Calculated properties

compound & case & theory & remark & smallest-magnitude principal value of the ⁷Li hyperfine tensor [MHz] & ⁷Li A-tensor eigenvalue with the second-largest absolute value [MHz] & A(⁷Li) principal value (largest in magnitude) [MHz] \\
\hline
α-GaN & Li_Ga, charge -1, spin 1/2, about C3v symmetry, nucleus: Li with 3 N at 1.96 Å, part of the defect, 2.45 Å from the atom with the most spin & HSE06 & - & -1.58 & -8.97 & -8.97 \\
bixbyite In2O3 & Li_In, charge -1, spin 1/2, on the In site with 6 O at a mean 2.19 Å, about C1 symmetry, nucleus: Li with 3 O at 1.92 to 2.33 Å, part of the defect, 2.78 Å from the atom with the most spin & HSE06 & this charge is never the stable one & 0.98 & -3.04 & -3.21 \\